First-principles data

Task: estimate the r2SCAN result for t-phase ZrO2 (space group P42/nmc) with 6.25 cation% Mg and 12.5 cation% Nb (σ = 0, single SQS configuration, Zr26Nb4Mg2O64) (remark: not checked against measurements).
Answer: orientationally averaged ε∞ 5.12

Task: estimate the HSE06 on r2SCAN+rVV10 geometries result for antipolar orthorhombic (Pbca) HfO2 with Sr on 6.25% of the cation sites and Mo on 6.25% of the cation sites (stress-free, one quasi-random Hf28Sr2Mo2O64 cell) (remark: not checked against measurements).
Answer: energy difference from the polar Pca2_1 phase, E − E(Pca2_1) -5.2 meV per formula unit

Q: What does LC-ωPBE-D3(BJ)/SMD//B3LYP-D4 give for aq. HO2⁻ oxidation of Ge(OH)3-SiH3 (Ge-Si bond, cluster model for SiGe) (microsolvated by 3 additional H2O, c(etchant) = 1 mol/L, oxidation in multiple steps) (remark: this method missed its lab check; the change with temperature is unreliable; ωB97M-V's barriers for Ge and SiGe are far above those from measured etch rates)?
A: The lg(k/s⁻¹) per bond from Eyring theory at 80 °C and c(etchant) = 1 mol/L is 0.8.

Task: estimate the HISS result for a Ga-site vacancy close to the interface of Si3N4 on the polar Al0.25Ga0.75N faces (IF 1, metal-face (0001) Al0.25Ga0.75N against Si3N4, depth 5.8 Å in Al0.25Ga0.75N, NN: 4 N) (remark: one site in one model; a metastable level in HSE06; the defect moves or rebonds away from this site; the same calculation in HSE06 missed its lab check).
Answer: ε(+3/+2) − E_VBM, Al0.25Ga0.75N 1.45 eV, ε(+2/+1) − E_VBM, Al0.25Ga0.75N 1.59 eV and ε(+1/0) − E_VBM, Al0.25Ga0.75N 0.74 eV

Q: What does r2SCAN give for Au_Hf in a-Hf41Si11N48 (averaged over sites) (remark: not checked against measurements; a learned potential made the glass; some hops differ from the host atom's; some hops end in hardly any well; sites were chosen for an easy hop of the host's atom)?
A: The vacancy-mechanism activation energy referenced to Hf self-diffusion, ΔEm − Eb with Eb positive for attraction is -0.66 eV.

Q: What does r2SCAN+rVV10 give for the reaction O-ZrCl3* + H2O → O-ZrCl2(OH)* + HCl (co-reactant's ligand exchange; following O-H* + ZrCl4 → O-ZrCl3* + HCl; the grafted Zr is bonded to one O and two OH of the surface) on (0001) surface of α-Al2O3, hydroxylated with 15.3 bridging OH per nm² (1.37 nm² surface cell)?
A: The zero-point correction to the barrier height measured from the adsorbed reactants is -0.14 eV, the zero-point vibrational energy (ZPVE) correction to the transition state energy with respect to the isolated reactants is -0.05 eV, the ΔZPE_ads (pre-reaction state) is 0.09 eV and the ΔZPE (separated reactants → separated products) is -0.08 eV.

Task: estimate the rev-vdW-DF2 result for *CH3C(CH2)N → *CH2C(CH2)N + *H on NiAl(100) (Al-terminated) (remark: not checked against measurements).
Answer: reaction energy with each species adsorbed separately -0.96 eV

Task: estimate the r2SCAN with HSE06 band edges result for a Pb substitutional on Sc (Pb_Sc) in Al7 N8 Sc1 [Cm, #8] (ordered phase of the alloy) (remark: this method missed its lab check).
Answer: most positive stable charge state 1 e and lowest stable net charge -1 e

Q: What does HISS give for V_O with added S near the a-La2O3/a-SiO2 interface (at a depth of 0.5 Å in amorphous La2O3 from interface 1) (remark: one site in one model; a metastable level in HSE06; includes a wider rearrangement of the stack; the same calculation in HSE06 missed its lab check)?
A: The +2/+1 trap level above the valence band edge of amorphous La2O3 is 2.98 eV.

Q: What does HISS give for a vacancy of C next to interstitial H in 4H-SiC [P63mc] (on the hexagonal site of C, net spin 0 μB at charge +3 and 1 μB at charge +2, in a metastable form at charge +3) (remark: one charge is never the lowest (negative U); other motions may carry the capture; one vibration describes it poorly; such barriers missed their lab check, and real ones can be far lower)?
A: The Eb (Marcus), electron capture, q = +3 is 1.03 eV.

Task: estimate the PBEsol on rescaled r2SCAN geometries result for the V_Al–B complex in Al1 Mo3 [Pm-3n, #223] (B coordination: 12 Mo, incl. E_f(V_Al) vs. elemental Al, B source: B2H6, H2 released) (remark: not checked against measurements).
Answer: solution energy E_sol excluding zero-point energy 1.74 eV and ΔE_sol (with r2SCAN ZPE correction) 1.34 eV

Task: estimate the r2SCAN result for substitutional C on an O site with added H near the amorphous Al2O3/amorphous InGaZnO4 interface (at a depth of 0.1 Å in amorphous InGaZnO4 from interface 2) (remark: one site in one model; includes a wider rearrangement of the stack; an unsure charge correction; its depth differs with its charge; the passivant doesn't stay bonded at the defect; not checked against measurements).
Answer: E_bind of H (isolated-atom reference, positive = stable against loss of the atom), EF at the amorphous InGaZnO4 VBM 4.29 eV, binding energy Eb referenced to an isolated H atom, positive for a bound state, for the Fermi level at the middle of the amorphous InGaZnO4 band gap 3.54 eV and binding energy of H relative to a free H atom (positive if bound), Fermi level at the CBM of amorphous InGaZnO4 2.78 eV

Task: estimate the LDA result for an α-In2Se3-type monolayer of Ga2Te3 (in a form with sixfold metals and the middle anion off-centre, on its own relaxed lattice) (remark: not checked against measurements; rough, as the gap is nearly or fully closed; the gap closes away from the polar form, so it's sensitive to the k-mesh; the polar form is unstable).
Answer: relative energy (polar phase set to zero) 76.17 meV per 5-atom cell

Q: What does r2SCAN give for Ni_W at the (114)[1-10] symmetric tilt grain boundary in C11b WSi2 (W substitutional site, 0.2 Å off the boundary plane, 1 solute/0.82 nm²) (remark: not checked against measurements)?
A: The segregation energy from substitutional solution in the WSi2 bulk (negative when the solute is bound) is -1.20 eV.

Q: What does rev-vdW-DF2 give for the conversion of adsorbed N2O to adsorbed N2 plus adsorbed oxygen on Rh(111) covered beforehand by 1.3 hfac per nm² (1.57 nm² cell, hfac: hexafluoroacetylacetonate)?
A: The TS N···O distance (bond cleavage) is 1.55 Å, the imaginary frequency of the transition state (magnitude, rigid slab) is 511 1/cm, the total net Bader charge of the adsorbed species in the TS geometry is -0.67 e and the ZPE correction to the forward barrier is -0.04 eV.

Q: What does r2SCAN with semicore states give for an In atom (bonded to 6 O at 2.09 to 2.38 Å) (the higher in coupling of 2 such) in amorphous indium gallium oxide with an atomic In:Ga ratio of 3:1 (pristine, quenched model 8) (remark: such values missed their lab check, which had only other elements; a learned potential made the glass)?
A: The indium-115 quadrupolar coupling C_Q is -157 MHz.

Q: What does ωB97X-D3(BJ) give for the gas-phase reaction SiBr4 + H2O2 → SiBr3OOH + HBr?
A: The length of the reacting Si–Br bond in the first reactant is 2.18 Å, the MBO(Si–Br) for the reacting bond in the first reactant is 1.26, the q_Hirshfeld(Si) in the first reactant is 0.25 e, the H–O interatomic distance for the bond undergoing reaction in the second reactant is 0.97 Å and the Mayer bond order of the reacting H-O bond in the second reactant is 0.98.

Q: What does r2SCAN molecular dynamics give for the recoil ejection of N from the surface of single free-standing layer of hexagonal BN (21.58 eV recoil of the topmost N atom (3 N-B bonds to the surface) at 50° to the outward normal, random open azimuth, 4.06 nm² supercell, 0 K, one trajectory)?
A: The elevation of N relative to its starting height at an elapsed time of 5.01 fs is 0.55 Å, the elevation of N relative to its starting height at an elapsed time of 9.82 fs is 1.07 Å, the elevation of N relative to its starting height at an elapsed time of 14.78 fs is 1.56 Å, the elevation of N relative to its starting height at an elapsed time of 20.58 fs is 2.06 Å, the elevation of N relative to its starting height at an elapsed time of 27.78 fs is 2.55 Å and the elevation of N relative to its starting height at an elapsed time of 37.45 fs is 3.05 Å.

Task: estimate the RPBE//rev-vdW-DF2 result for the reaction Pt(CH3)2(cod)(g) + 45/2 O3(g) → Pt(s) + 10 CO2(g) + 13/2 H2(g) + 45/2 O2(g) + 5/2 H2O(g) (cod: 1,5-cyclooctadiene) (remark: this method missed its lab check, putting depositions too far uphill).
Answer: reaction energy without zero-point or thermal corrections -77.48 eV, reaction free energy at 200 °C with each gas at 1 bar -90.14 eV, reaction free energy at 300 °C with each gas at 1 bar -92.61 eV and reaction free energy at 400 °C with each gas at 1 bar -95.05 eV

Q: What does LAK on r2SCAN geometries give for an O atom (bonded to 4 In; 2.78 Å from the defect) at an O vacancy holding two H (charge +2; as one H on metal and a hydroxyl; the missing O was bonded to 4 In; nearest metals In at 2.1 Å, In at 2.3 Å, In at 2.3 Å, In at 2.6 Å and Ga at 3.5 Å) in amorphous In-Ga-Zn oxide (In:Ga:Zn = 3:1:2) (remark: such values missed their lab check; a learned potential made the glass)?
A: The ¹⁷O quadrupole coupling constant (C_Q) is 1.07 MHz.

Q: What does r2SCAN+rVV10//rev-vdW-DF2 give for the Al[N(CH3)2]3 adsorbate on the Al-terminated Ni2Al3(10-11) slab (remark: the same calculation in rev-vdW-DF2 missed its lab check on binding energies)?
A: The free energy of adsorption with harmonic vibrational contributions at 200 °C and 10 Pa is -1.82 eV, the free energy of adsorption with harmonic vibrational contributions at 300 °C and 10 Pa is -1.51 eV and the free energy of adsorption with harmonic vibrational contributions at 400 °C and 10 Pa is -1.21 eV.

Task: estimate the r2SCAN+rVV10 result for a surface Si atom (bonded to 4 Si, and to Ru of the adsorbate; 1.9 Å below the adsorbate-free surface's top heavy atom) beside reacted RuO4 (split into HO3Ru (with H from the slab, on Si) and O (on Si)) on Si(110), with one H on each top Si atom (coverage 0.80 per nm²) (remark: other products may be lower).
Answer: minimum bond distance r_min(Si–Si) 2.32 Å, longest Si-Si bond distance 2.55 Å and d(Si–Ru_ads) 2.43 Å

Q: What does r2SCAN+rVV10 give for the band of the antisymmetric deformation of CH3 bonded to Ru (2 modes per cell) at the reacting site after the step Pt(MeCp)Me3 → Pt(MeCp)Me2* + Me* on Ru(0001) with hcp-site O at one-quarter-monolayer coverage in a (2×2) arrangement (1.0 nm² supercell) (remark: such values missed their lab check in r2SCAN+rVV10; the product may have lower forms)?
A: The intensity-weighted average harmonic wavenumber is 1419 1/cm and the harmonic vibrational frequency upon H-to-D isotopic substitution is 1031 1/cm.

Q: What does r2SCAN give for an O atom (bonded to 2 In and 1 Ga; to 3 In and 1 Ga without the defect; 3.85 Å from the defect) at interstitial H (charge +1; as a hydroxyl; nearest metals In at 2.5 Å, Ga at 2.5 Å, Zn at 2.9 Å, In at 2.9 Å and In at 3.1 Å) in amorphous In-Ga-Zn oxide (In:Ga:Zn = 5:1:3) (remark: such values missed their lab check; a learned potential made the glass; includes a lasting rearrangement of the glass)?
A: The ¹⁷O quadrupole coupling constant (C_Q) is 3.60 MHz and the quadrupole asymmetry parameter η is 0.53.

Task: estimate the DD-PBE0 on HSE06 geometries result for a La substitutional on Hf (La_Hf) in zircon-type hafnium orthosilicate (Q = +1, S = 1, ~C1) (remark: the defect's images may have set the spin's place).
Answer: total spin population on the Hf atoms -0.04 electrons, total spin population on the La atoms 0.01 electrons, total spin population on the O atoms 2.06 electrons and total spin population on the Si atoms -0.03 electrons

Task: estimate the r2SCAN molecular dynamics result for one impact of a neutral 5 eV F atom on amorphous SiO2 (1.4 free OH nm⁻²) (incident along the normal, aimed at a point 0.1 Å from the highest Si atom, on a line that passes 1.28 Å from O at the top and 1.96 Å from H 0.1 Å above the top, slab at 0 K, depths below the host's highest atom, negative above it) (remark: the total energy wasn't well conserved; one trajectory, not a mean; a learned potential made the glass).
Answer: substrate kinetic energy Ek at 1.3 fs 0.00 eV, substrate kinetic energy Ek at 9.9 fs 0.02 eV, substrate kinetic energy Ek at 18.5 fs 0.07 eV, substrate kinetic energy Ek at 28 fs 1.15 eV, substrate kinetic energy Ek at 34 fs 2.14 eV and substrate kinetic energy Ek at 47.5 fs 2.66 eV

Task: estimate the r2SCAN+rVV10 result for an anatase TiO2 supercell of 16 formula units with 1 Ti replaced by La and 1 Li added interstitially (most stable of the configurations tested, unstressed, P1 space group) (remark: not checked against measurements).
Answer: length of the shortest cell axis 3.801 Å, intermediate unit-cell dimension 3.826 Å, largest unit cell length 9.889 Å, volume per formula unit 35.95 Å^3 and maximum atomic displacement from ideal positions 0.70 Å

Q: What does LAK on r2SCAN geometries give for an O atom (bonded to 3 Ga; 2.47 Å from the defect) at interstitial H (charge -1; as H on metal; nearest metals Ga at 1.7 Å, Zn at 1.9 Å, Ga at 2.5 Å, Ga at 2.6 Å and Ga at 3.2 Å) in amorphous InGaZnO_x (In/Ga/Zn molar ratio 1/4/1) (remark: such values missed their lab check; a learned potential made the glass; usually not the lowest form at this charge)?
A: The ¹⁷O quadrupole coupling constant (C_Q) is -4.65 MHz.

Task: estimate the LAK on r2SCAN geometries result for an O atom (bonded to 3 In and 1 Ga at 1.91 to 2.43 Å) in amorphous indium gallium oxide with an atomic In:Ga ratio of 2:1 (pristine, quenched model 8) (remark: such values missed their lab check; a learned potential made the glass).
Answer: ¹⁷O quadrupole coupling constant (C_Q) 3.72 MHz

Q: What does transition-state theory on rev-vdW-DF2//r2SCAN+rVV10 give for the etch step (*C)2(*CH)CH + H(g) → (*C)2CH2 + *CH• (H• breaking the C-C dimer bond) on dimerized diamond(100)-(2×1) surface with a full monolayer of H, one per dimer atom (surface unit cell of 1.01 nm²) (remark: r2SCAN+rVV10 missed its lab check on barriers; semilocal DFT tends to lower or remove radicals' barriers)?
A: The log10 of the gas-surface reaction rate per open site in s⁻¹ at 1 Torr and 25 °C, gas phase as the initial state is -16.6, the log10 of the gas-surface reaction rate per open site in s⁻¹ at 1 Torr and 250 °C, gas phase as the initial state is -7.2, the log10 of the gas-surface reaction rate per open site in s⁻¹ at 1 Torr and 600 °C, gas phase as the initial state is -2.1 and the log10 of the rate constant (s⁻¹) from the adsorbed state at 25 °C is -11.9.

Q: What does r2SCAN+rVV10//rev-vdW-DF2 give for the reaction AlH2(Cp)* → AlH(Cp)* + H* on Al/Ru-terminated RuAl(110) (remark: the same calculation in rev-vdW-DF2 missed its lab check; an adsorbate's ring lies on the surface, and has nearly left its metal; the slab's lower magnetic state isn't used; the top lies below the separated reactants or products)?
A: The ETS − EIS, with the adsorbed reactant as initial state is 0.03 eV.

Task: estimate the r2SCAN+rVV10//rev-vdW-DF2 result for the net deposition reaction WBr5 (g) + 5⁄2 CH3OH (g) -> W (s) + 5⁄2 HCHO (g) + 5 HBr (g) (remark: this method missed its lab check, putting depositions too far uphill).
Answer: reaction energy without zero-point or thermal corrections 4.32 eV, reaction free energy at 200 °C with each gas at 1 bar 1.06 eV, reaction free energy at 300 °C with each gas at 1 bar 0.54 eV and reaction free energy at 400 °C with each gas at 1 bar 0.01 eV